Simulation summary

crystal & space group & system & theory & remark & result \\
\hline
orthorhombic Li$_{2}$CdI$_{4}$ & Cmmm, No. 65 & - & DFT-PBEsol & - & ΔE$_{f}$ -1.12 eV/atom \\
Ti3TaNb2Mo3Al3 & Cmm2 & - & DFT-HSE06 & - & speed of sound (shear waves, polycrystal) 3.430 km s⁻¹; Debye temperature from elastic constants 448.8 K \\
monoclinic Zr$_{2}$Co$_{2}$Ag & C2/m, No. 12 & - & PET-OMat-S (machine-learned potential) & - & volume 16.6 A^3/atom \\
Mg2Cd2SeS3 & P1 & - & DFT-PBEsol & - & static ε$_{r}$ 9.7 \\
monoclinic Sr$_{2}$HfPtO$_{6}$ & C2/m, No. 12 & - & SevenNet-l3i5 (machine-learned potential) & - & K$_{0}$ 170 GPa \\
rhombohedral Sn$_{2}$Ge$_{3}$SiN$_{8}$ & R3m, No. 160 & - & DFT-PBEsol & doubtful & hole eff. mass (directional harmonic avg.) 1.435 mₑ \\
rhombohedral YZrN$_{2}$ & R-3m, No. 166 & - & MS0 & - & D(E) averaged from about 0.2 eV below to about 0.2 eV above E$_{F}$ 0.231 states/eV per atom; mean magnitude of the group velocity on the Fermi surface 8.434 10⁵ m/s \\
monoclinic Cu2In2SeSTe2 & C2 & - & DFT-r2SCAN & - & ΔE$_{f}$ -0.46 eV/atom \\
trigonal InGa$_{5}$Sb$_{6}$ & P3m1, No. 156 & -3% biaxial strain in (10-10), no Poisson relaxation & DFT-r2SCAN & - & lowest optical-branch frequency at the BZ center (negative for an imaginary mode) 24.18 cm⁻¹ \\
Sr2SeH2 & I4/mmm & +2.25% shear strain between [110] and [001] & DFT-HSE06 & - & theoretical smallest direct gap 3.269 eV \\
L10 MnAl & - & uniaxial strain ∥ [100]: +0.5% & r2SCAN+rVV10 & - & volume 13.4 A^3/atom \\
tetragonal Na$_{2}$HOCl & P4mm, No. 99 & - & AFQMC & - & cohesive energy 3.459 eV/atom \\
hexagonal SrPt$_{2}$Au$_{3}$ & P6/mmm, No. 191 & - & DFT-PBEsol & without LO-TO splitting & highest optical phonon frequency at Γ 199 cm⁻¹ \\
C2MgN2S2 & P21/c & on the lattice of C2HgN2S2 & OFR2 & - & theoretical smallest direct gap 3.298 eV \\
monoclinic ZnCd$_{5}$Se$_{6}$ & C2, No. 5 & - & DFT-PBEsol & - & ΔE$_{f}$ -0.49 eV/atom \\
trigonal Mo$_{2}$RhS$_{2}$Se$_{4}$ & P3m1, No. 156 & - & r2SCAN-L & - & D(E) averaged from about 0.2 eV below to about 0.2 eV above E$_{F}$ 0.288 states/eV per atom \\
cubic ZrRuFeSn & F-43m, No. 216 & - & rMS-RPBEl & - & volume 15.9 A^3/atom \\
orthorhombic PtGe$_{2}$ & Pnnm, No. 58 & uniaxial strain ∥ [001]: +1.2% & DFT-r2SCAN & without LO-TO splitting & highest optical phonon frequency at Γ 250 cm⁻¹ \\
MnIr & Pmma & - & vdW-DF3-opt1 & not the ground state; doubtful & theoretical electronic band gap 0.00 eV \\
tetragonal La$_{3}$Sn & I4/mmm, No. 139 & - & WC & - & D(E) averaged from about 0.2 eV below to about 0.2 eV above E$_{F}$ 1.264 states/eV per atom; mean magnitude of the group velocity on the Fermi surface 3.746 10⁵ m/s \\
orthorhombic Fr$_{2}$LuAgI$_{3}$Br$_{3}$ & Fmm2, No. 42 & - & B3PW91 & - & theoretical electronic band gap 3.78 eV \\
orthorhombic Bi$_{4}$S$_{3}$O$_{4}$ & Amm2, No. 38 & - & DFT (LDA) & - & m$_{e}$* 0.39 mₑ \\
trigonal TlCdRhCl$_{6}$ & P312, No. 149 & +1% biaxial strain in (10-10), no Poisson relaxation & PET-OMAD-S (machine-learned potential) & without LO-TO splitting & highest optical phonon frequency at Γ 311 cm⁻¹ \\
tetragonal FePtNi$_{2}$ & P4/mmm, No. 123 & - & DFT (LDA) & - & D(E) averaged from about 0.2 eV below to about 0.2 eV above E$_{F}$ 1.054 states/eV per atom; mean magnitude of the group velocity on the Fermi surface 2.733 10⁵ m/s; spin polarisation of the electronic states near the Fermi level -53.12 %; highest spin moment of any atom 2.828 μ_B \\